Simulation summary

Q: What does DFT (PBEsol) give for tricalcium silicate [P$\bar{4}$3m]?
A: The Poisson's ratio (Voigt–Reuss–Hill average) is 0.323, the isotropic aggregate V$_{P}$ is 7.327 km/s, the speed of sound (shear waves, polycrystal) is 3.746 km/s and the Θ$_{D}$ (elastic) is 524.7 K.

Task: estimate the DFT-LDA result for Pb2C [I-4m2].
Answer: electronic DOS in a window of about ±0.2 eV centered on the Fermi energy 0.442 states/eV per atom

Q: What does r2SCAN+SOC give for HfV5W2 [I4/mmm]?
A: The average volume per atom is 14.8 Å³/atom.

Task: estimate the HSE06 hybrid DFT result for Ba2 Bi2 O2 Te3 [C2/m].
Answer: theoretical band gap 1.69 eV

Task: estimate the r2SCAN meta-GGA result for Au2 Ba1 Se1 Si1 Te3 [Cm] (in the unit cell of BaAg$_{2}$SiTe$_{3}$Se).
Answer: electronic DOS in a window of about ±0.2 eV centered on the Fermi energy 0.018 states/eV per atom

Task: estimate the HSE06 hybrid DFT result for Bi1 La1 O6 Pt1 [P312].
Answer: E$_{form}$ -1.54 eV atom⁻¹

Q: What does DFT-LDA give for NaIF [I4/mmm] (remark: doubtful: the gap is so narrow that the bands may be crossed or inverted)?
A: The theoretical E$_{g}$ (direct) is 0.356 eV.

Experiment gives SnO2 (P42/mnm) a band gap of 3.6 eV (n-type).
Q: What does HSE06 hybrid DFT give for cassiterite (tin dioxide) (under uniaxial strain of -3% in the [001] direction)?
A: The theoretical E$_{g}$ (direct) is 3.125 eV, the strain energy is 12.61 meV/atom and the uniaxial normal stress (compression negative) is -11.07 GPa.

Task: estimate the HSE06 hybrid DFT result for Ca3 F2 N2 Sr1 [R$\bar{3}$m] (remark: doubtful).
Answer: harmonic average of the effective mass of holes over crystal directions 2.025 mₑ

Task: estimate the DFT-LDA result for Br3 Ca3 P1 [Pm$\bar{3}$m] (under uniaxial strain of -0.5% in the [001] direction).
Answer: average volume per atom 26.5 Å³/atom

Task: estimate the MACE-MPA-0 (machine-learned potential) result for Ca6 Ga1 In1 O2 [Fm$\bar{3}$m] (pressurized to 2 GPa).
Answer: average volume per atom 22.2 Å³/atom

Q: What does HSE06 hybrid DFT give for Au2 Cr1 O2 [P$\bar{3}$m1] (+1% equibiaxial strain in (0001))?
A: The average volume per atom is 13.3 Å³/atom.